formula & space group & system & functional & remark & ZPE-uncorrected E$_{bind}$(H_i–vacancy) with attraction taken as positive [eV] & H–vacancy binding energy (relative to interstitial H, positive for attraction, with r2SCAN ZPE correction) [eV] \\
\hline
tantalum nitride Ta$_5$N$_6$ & P6$_3$/mcm & bound H–vacancy pair, with the vacancy on the Ta site,, most stable of the nonequivalent Ta vacancy sites, H neighboring 1 N & PBEsol on rescaled r2SCAN geometries & not checked against measurements; the real crystal is probably full of vacancies, unlike this ideal one; a site further from the vacancy may bind it more & 0.51 & 0.55 \\
nickel silicide NiSi$_2$ & Fm-3m & bound H–vacancy pair, with the vacancy on the Si site,, H with 1 Ni and 1 Si neighbors & RPBE on rescaled r2SCAN geometries & not checked against measurements & 1.18 & 1.13 \\